{"compound": "Pt9CuZn2", "space_group": "P4/mmm", "method": "rev-vdW-DF2", "D(E) averaged from about 0.4 eV below to about 0.4 eV above E_F [states/eV per atom]": 0.781}
{"compound": "Zn₆W", "space_group": "Fm3̄m, No. 225", "method": "r²SCAN-L", "remark": "doubtful", "D(E) averaged from about 0.4 eV below to about 0.4 eV above E_F [states/eV per atom]": 0.522}
{"compound": "CaPd2GeSi", "space_group": "P4/nmm", "system": "neutral Pd-on-Ca antisite, 30-atom cell", "method": "hybrid DFT (HSE06)", "D(E) averaged from about 0.4 eV below to about 0.4 eV above E_F [states/eV per atom]": 0.351}
{"compound": "Sc₈SiAs₃Te₄", "space_group": "R3̄m, No. 166", "system": "I-on-Te substitution (site 1 of 2), 1/8 substitution", "method": "hybrid DFT (HSE06)", "D(E) averaged from about 0.4 eV below to about 0.4 eV above E_F [states/eV per atom]": 0.347}
{"compound": "Cu7Si", "space_group": "Immm", "method": "DFT (PBEsol)", "D(E) averaged from about 0.4 eV below to about 0.4 eV above E_F [states/eV per atom]": 0.288}
{"compound": "Al₃GaN₂As₂", "space_group": "Pm, No. 6", "system": "neutral missing Ga atom, periodic cell with 32 atoms", "method": "r²SCAN+SOC", "D(E) averaged from about 0.4 eV below to about 0.4 eV above E_F [states/eV per atom]": 0.213}
{"compound": "Pd₂B", "space_group": "Pnnm, No. 58", "system": "Ag-on-Pd substitution, 1/16 substitution", "method": "hybrid DFT (HSE06)", "D(E) averaged from about 0.4 eV below to about 0.4 eV above E_F [states/eV per atom]": 0.212}
{"compound": "Mg2TiPd9", "space_group": "P4/mmm", "system": "neutral Pd-on-Mg antisite, 48-atom cell", "method": "TM", "D(E) averaged from about 0.4 eV below to about 0.4 eV above E_F [states/eV per atom]": 0.849}
{"compound": "HfGe", "space_group": "Fm3̄m, No. 225", "method": "sX-LDA", "D(E) averaged from about 0.4 eV below to about 0.4 eV above E_F [states/eV per atom]": 0.218}
{"compound": "Ta5NbC6", "space_group": "P-3m1", "system": "neutral C vacancy (site 2 of 3), 48-atom cell", "method": "hybrid DFT (HSE06)", "D(E) averaged from about 0.4 eV below to about 0.4 eV above E_F [states/eV per atom]": 0.279}
{"compound": "Nb₂Zr₂CN", "space_group": "P4mm, No. 99", "method": "HSE12+SOC", "D(E) averaged from about 0.4 eV below to about 0.4 eV above E_F [states/eV per atom]": 0.381, "polycrystalline shear modulus in the Voigt-Reuss-Hill approximation [GPa]": 102.2, "Young's modulus (Voigt–Reuss–Hill average) [GPa]": 262.9, "stiffness matrix element C11 [GPa]": 378.9, "stiffness matrix element C12 [GPa]": 123.0, "stiffness matrix element C13 [GPa]": 130.0}
{"compound": "NbZrB₂", "space_group": "C2, No. 5", "system": "N-on-B substitution (9-fold site), 1/14 substitution", "method": "hybrid DFT (HSE06)", "D(E) averaged from about 0.4 eV below to about 0.4 eV above E_F [states/eV per atom]": 0.253}